Measurements on Li (bcc, Im-3m) find a work function of 2.93 eV (298 K). Within DFT (LDA), the (001) surface of Li (Fm-3m) (4.3 Å film) is found to have an E_vac − EF of 2.79 eV.

Within DFT-PBEsol, the (100) face of PtGe₂ (Pnnm) (8.6 Å thick film) is found to have an E_vac − EF of 4.87 eV.

The (110) surface of PtNiSi (F-43m) (3.9 Å film) was studied in DFT (LDA), where its E_vac − EF equals 5.32 eV.

The (100) face of TaVN₂ (Imm2) (7.1 Å thick film) was studied in DFT-PBEsol, where its E_vac − EF equals 4.32 eV.